First-principles data

| Compound | Symmetry | System | Functional | Remark | Magnetization M [Bohr magnetons per atom] | measured |
|---|---|---|---|---|---|---|
| Sc2MnAuC | P4/mmm | at 4 GPa | HSE03 | not the ground state | 0.66 | - |
| Hf$_2$MnN | #63 | - | r2SCAN | - | 0.91 | - |
| corundum divanadium trioxide | - | +1% biaxial strain in the (11-20) plane | PBEsol | - | 0.44 | - |
| Mn2CdSi | P4/mmm | - | PBEsol | - | 1.12 | - |
| GdHBr$_2$ | #194 | - | rVV10 | - | 1.75 | - |
| L12 Ni3Fe | Pm-3m | -3% uniaxial strain along [110] | HSE06 | - | 1.51 | unstrained Ni3Fe (Cu3Au type, Pm-3m): saturation moment per atom 1.2 μB (ordered, approximate) |
| HfCoNiIn | I-4m2 | - | LDA | - | 0.00 | - |
| FeNi2Se4 | C2/m | - | HSE06 | doubtful | 0.26 | - |
| PdCo$_8$ | #139 | - | PBEsol+SOC | - | 1.52 | - |
| Rh$_4$Co | #12 | - | PBEsol+SOC | - | 0.37 | - |
| Mn$_2$Co$_3$Tl | #65 | - | r2SCAN | - | 1.88 | - |
| Ni$_9$FeSn$_2$ | #71 | - | PBEsol | - | 0.37 | - |
| Pt$_7$Ni$_2$ | #162 | at 2.5 GPa | PBEsol | - | 0.35 | - |
| LaErIr2Al | C2 | - | v2-sregTM | - | 0.56 | - |
| Cu3Au-type Ni$_3$In | - | +2% uniaxial strain along [110], other dimensions held | LDA | - | 0.15 | - |
| Mn$_2$GaB$_6$ | #166 | on the lattice of Al2GaB6 | vdW-DF-cx+SOC | - | 0.60 | - |
| MnFeSi$_8$ | #65 | - | r2SCAN | - | 0.16 | - |
| CrRh$_2$ | #71 | on the lattice of MoRh2 | LDA | - | 0.00 | - |
| Ta$_2$MnFeRu$_4$ | #139 | - | PBEsol+SOC | - | 0.99 | - |
| ScTiInAl | #139 | on the lattice of ZrScInAl | r2SCAN | - | 0.47 | - |
| V2CdCl6 | C2/m | - | PBEsol | not the ground state | 0.67 | - |
| RuAlCl$_6$ | #166 | - | LDA | not the ground state | 0.00 | - |
| Co$_4$FeNi$_3$ | #229 | - | HSE06 | - | 1.73 | - |
| L12 Fe$_3$Ga | - | +1.5% shear strain between [001] and [110] | r2SCAN | - | 1.81 | - |
| LaCoP | I41md | on the lattice of LaRhP | PBEsol+SOC | - | 0.14 | - |
| Rb$_2$VCl$_3$F | #71 | +2.4% uniaxial strain along [001] | HSE06 | not the ground state | 0.43 | - |
| PrAgO | #129 | - | PBEsol | - | 0.66 | - |
| HfMn$_2$O$_6$ | #162 | - | HSE06 | not the ground state | 0.67 | - |
| MgHfNiZn | #216 | on the lattice of MgHfPtZn | LDA | - | 0.00 | - |
| Sc$_2$Co$_3$PtAg$_2$ | #69 | - | r2SCAN+rVV10 | - | 0.36 | - |
| NiLi$_7$ | #225 | on the lattice of NiAg7 | HSE06 | - | 0.08 | - |
| CoPt4Ni | P4/mmm | +2.25% uniaxial strain along [100] | HSE06 | - | 0.74 | - |